Simulation summary

* Pd6GeSi2 (#189), (10-10) face, 17.0 Å film: PET-OMat-S (machine-learned potential) surface energy γ 1.33 J/m²
* monoclinic CuF2, (001) face, 9.4 Å film: r2SCAN meta-GGA (remark: doubtful: it includes the strain energy of another functional's geometry) surface energy γ 0.79 J/m²